Simulation summary

formula  system  functional  remark  result
gas-phase dissociative electron attachment e⁻ + BMe3(thf) → BMe2(thf) + CH3⁻  thf: tetrahydrofuran  ωB97M-V//ωB97X-D3(BJ)  not checked against measurements  thermochemical reaction threshold ΔE(0 K) 4.27 eV
the reaction AlI3* → AlI2* + I* on Al-terminated γ-TiAl(110) precovered with 8.8 Cl per nm²  1.37 nm² cell  harmonic transition-state theory on optB88-vdW//rev-vdW-DF2  the same calculation in rev-vdW-DF2 missed its lab check on clean surfaces' barriers; the surface itself rearranges; the layer rearranges into a higher form than its reference, and a lower one may exist; the layer has a lower arrangement that the search missed; the search may have missed a lower arrangement of the layer; may include a further rebuilding of the surface; the layer is metastable; may be too fast, as any rise to the separated fragments isn't counted  log10(kf/s⁻¹) at 200 °C 6.4; log10(kf/s⁻¹) at 300 °C 7.5; log10(kf/s⁻¹) at 400 °C 8.2